Task: estimate the DFT (PBEsol) result for BaPt₂CuAgAu (space group Cccm) (superlattice with a 1 + 1 repeat).
Answer: formation energy -0.31 eV per atom